{"compound": "CoNi5", "space_group": "#123", "method": "AM05", "electronic DOS in a window of about ±0.2 eV centered on the Fermi energy [states/eV per atom]": 1.406, "spin polarization near the Fermi level [%]": -75.84, "maximum spin magnetic moment on a single atom [μ_B]": 1.627}
{"compound": "PdCo2Sn4", "space_group": "#12", "system": "biaxially strained by -0.8% in the (100) plane", "method": "HSE", "electronic DOS in a window of about ±0.2 eV centered on the Fermi energy [states/eV per atom]": 0.372}